First-principles data

We ran PBEsol on HSE06 geometries on a N vacancy defect adjacent to a Li atom occupying an Al lattice site in aluminum nitride AlN (charge -2, spin 1/2, about Cs symmetry, nucleus: N with 4 Al at 1.86 to 1.94 Å, 4.79 Å from the atom with the most spin, mean of 2 alike) and found that its ¹⁴N isotropic hyperfine coupling constant is 22.3 MHz, its axial part b of the ¹⁴N hyperfine interaction (A∥ = a_iso + 2b) is 1.76 MHz, its CQ(¹⁴N) is 0.15 MHz and its net unpaired spin inside the atomic Voronoi polyhedron is 0.047 electrons.